Simulation summary

Crystal  Symmetry  Case  Method  Remark  Result
Ge3Bi2Te6  Cm, no. 8  substitutional Sb impurity at the Te site (Sb_Te) (site 4 of 6), 1 of 18 replaced  r2SCAN+rVV10  -  lattice constant a 7.348 Å; lattice constant b 4.241 Å; lattice constant c 21.54 Å; mean distance from the doped site to its 6 nearest neighbours 3.145 Å; change in volume per atom -0.710 %
CuSiO3  Pmma, no. 51  substitutional Cd impurity at the Cu site (Cd_Cu), 1 of 8 replaced  r2SCAN+rVV10  not the ground state  lattice constant a 8.870 Å; lattice constant b 2.842 Å; lattice constant c 4.561 Å; mean distance from the doped site to its 4 nearest neighbours 2.166 Å; change in volume per atom 2.589 %
stannite-type Cu2CdSnSe4  -  substitutional Mn impurity at the Cu site (Mn_Cu), 1 of 10 replaced  r²SCAN  -  lattice constant a 5.879 Å; lattice constant c 11.55 Å; mean distance from the doped site to its 4 nearest neighbours 2.535 Å; change in volume per atom 1.607 %
TiPd12Sn3  P4/mmm  Ga substituting for Sn (site 2 of 2), 1 in 6  r²SCAN  -  lattice constant a 3.967 Å; lattice constant c 15.80 Å; mean distance from the doped site to its 12 nearest neighbours 2.790 Å; change in volume per atom -1.020 %